tetragonal thallium calcium tin telluride Tl2CaSnTe4 (I-42m, #121) by r²SCAN+rVV10 => mass density 6.66 g/cm^3, energy relative to competing phases 44 meV per atom, atomization energy per atom 3.22 eV/atom
calcite LuBO3 by GGA-PBE => mass density 6.70 g/cm^3, atomization energy per atom 7.01 eV/atom; vs lab value: LuBO3 (phase not stated): density 6.9 g/cm³
orthorhombic iron fluoride Fe2F7 (Imma, #74) by r²SCAN+U => mass density 3.29 g/cm^3, energy relative to competing phases 27 meV per atom
monoclinic AsF (P2_1/m, #11) by r²SCAN+rVV10 => mass density 4.39 g/cm^3, energy relative to competing phases 256 meV per atom, atomization energy per atom 3.25 eV/atom, Fermi-level density of states 0.09 per eV per atom
orthorhombic lanthanum tungsten carbide LaWC2 (Cmcm, #63) by r²SCAN => mass density 8.87 g/cm^3, atomization energy per atom 6.99 eV/atom, Fermi-level density of states 0.53 per eV per atom
YNiTeO6 (P-31c) by r²SCAN => mass density 5.69 g/cm^3, energy relative to competing phases -16 meV per atom, atomization energy per atom 5.06 eV/atom
hexagonal intermetallic LuPd2Al (P6_3/mmc, #194) by r²SCAN => mass density 9.62 g/cm^3, energy relative to competing phases 25 meV per atom, atomization energy per atom 4.97 eV/atom, Fermi-level density of states 0.51 per eV per atom
hexagonal intermetallic LaCo4Ni (P-6m2, #187) by r²SCAN => mass density 8.27 g/cm^3, energy relative to competing phases 107 meV per atom, atomization energy per atom 4.56 eV/atom, Fermi-level density of states 0.70 per eV per atom
CsKAu2S4 (P4/mnc) by r²SCAN => mass density 5.23 g/cm^3, energy relative to competing phases 17 meV per atom, atomization energy per atom 3.22 eV/atom
tetragonal lanthanum manganese nickel phosphide LaMnNiP2 (P4/nmm, #129) by r²SCAN+rVV10 => mass density 6.08 g/cm^3, energy relative to competing phases 53 meV per atom, atomization energy per atom 5.01 eV/atom, Fermi-level density of states 0.50 per eV per atom
V3SiB4 (P-6m2) by r²SCAN => mass density 5.07 g/cm^3, energy relative to competing phases 44 meV per atom, atomization energy per atom 6.15 eV/atom, Fermi-level density of states 0.34 per eV per atom
monoclinic La2Si2O7 (C2/m, #12) by GGA-PBE => mass density 4.49 g/cm^3, energy relative to competing phases 43 meV per atom, atomization energy per atom 6.75 eV/atom; vs lab value: La2Si2O7 (type G (pseudo-orthorhombic, P21/n), P21/c): density 4.61 g/cm³ (powder, 293 K, pycnometer)
triclinic cesium iron oxide Cs6Fe4O9 (P1, #1) by r²SCAN+rVV10 => mass density 5.00 g/cm^3, energy relative to competing phases -1 meV per atom, atomization energy per atom 4.38 eV/atom
tetragonal Mo4MnSiB2 (I4/mcm, #140) by r²SCAN => mass density 8.37 g/cm^3, energy relative to competing phases -6 meV per atom, atomization energy per atom 5.81 eV/atom, Fermi-level density of states 0.53 per eV per atom
trigonal NaCaPO4 (P3m1, #156) by r²SCAN+rVV10 => mass density 2.95 g/cm^3, atomization energy per atom 5.43 eV/atom; vs lab value: NaCaPO4 (buchwaldite, Pmn21): density 3.21 g/cm³ (calculated from X-ray cell)
orthorhombic scandium cobalt silicide ScCoSi (Pnma, #62) by r²SCAN => mass density 5.04 g/cm^3, energy relative to competing phases -58 meV per atom, atomization energy per atom 5.26 eV/atom, Fermi-level density of states 0.33 per eV per atom
rhombohedral ErHCl (R-3m, #166) by rev-vdW-DF2 => mass density 6.40 g/cm^3, energy relative to competing phases -61 meV per atom, Fermi-level density of states 0.17 per eV per atom
α-PtO2 (P-3m1, #164) by r²SCAN+rVV10 => mass density 11.10 g/cm^3, energy relative to competing phases 69 meV per atom, atomization energy per atom 4.54 eV/atom; vs lab value: density 10.2 g/cm³
monoclinic cobalt fluoride CoF3 (C2/c, #15) by r²SCAN+U => mass density 4.01 g/cm^3; vs lab value: CoF3 (phase not stated): density 3.88 g/cm³ (hexagonal crystals)
LiV2S4 (Pnnm) by r²SCAN => mass density 3.38 g/cm^3, energy relative to competing phases 16 meV per atom, atomization energy per atom 4.47 eV/atom, Fermi-level density of states 0.33 per eV per atom
rutile HfO2 by r²SCAN+rVV10 => mass density 9.33 g/cm^3, atomization energy per atom 7.94 eV/atom; vs lab value: HfO2 (phase not stated): density 10.1 g/cm³, cohesive energy 7.815 eV per atom (heats of formation)
skutterudite ThPt4Ge12 by GGA-PBE => mass density 9.49 g/cm^3, energy relative to competing phases 2 meV per atom, atomization energy per atom 4.70 eV/atom, Fermi-level density of states 0.46 per eV per atom
cubic silver manganese tungsten oxide Ag2MnWO6 (Fm-3m, #225) by r²SCAN => mass density 8.33 g/cm^3, energy relative to competing phases 109 meV per atom, atomization energy per atom 4.88 eV/atom
Ca2Pb (Pnma) by GGA-PBE => mass density 4.81 g/cm^3, energy relative to competing phases -78 meV per atom, atomization energy per atom 2.81 eV/atom, Fermi-level density of states 0.046 per eV per atom